{"compound": "lithium tetrasilicate", "space_group": "Pmc21, orthorhombic", "method": "r2SCAN+rVV10", "volume [Å3/atom]": 12.1}
{"compound": "Ca2NiSi3", "space_group": "Fmmm, orthorhombic", "method": "r2SCAN", "shear modulus μ [GPa]": 52, "E-modulus [GPa]": 127}
{"compound": "Cu4Al5Si4O18", "space_group": "Pm, monoclinic", "method": "r2SCAN+U+rVV10", "crystallographic density D_x [g/cm^3]": 3.96, "formation energy with respect to competing phases [meV/atom]": 53}
{"compound": "ordered Hg0.5Zn0.5Se0.75S0.25", "space_group": "C2, monoclinic", "method": "HSEsol", "volume [Å3/atom]": 24.3}